DFT results

r2SCAN gives a Br interstitial defect in ordered Hf2.5Zr0.5C2 (space group No. 12) an E_b of one added Br atom of -0.47 eV, a ΔV on adding one Br atom of 17.4 Å3 and a change in the cell's net magnetic moment due to a single bromine interstitial of 0.71 Bohr magnetons.

r2SCAN+rVV10 gives interstitial Br in MgHg3Te4 (space group P-43m) (remark: may include the filling of a band, with the framework broken) an E_b of one added Br atom of -0.72 eV.

r2SCAN gives a Br interstitial defect in Ca2Pd9As3 (space group No. 15) an E_b of one added Br atom of -1.12 eV, a ΔV on adding one Br atom of 39.7 Å3 and a change in the cell's net magnetic moment due to a single bromine interstitial of 0.00 Bohr magnetons.

r2SCAN predicts that a Br interstitial defect in TiMoAl6 (space group No. 123) (remark: with the framework broken) has an E_b of one added Br atom of -6.39 eV.